Calculated properties

trigonal Sb3In2(10-11) surface in P-3m1, 7.1 Å film
functional: DFT (PBE)
computed band gap: 0.00 eV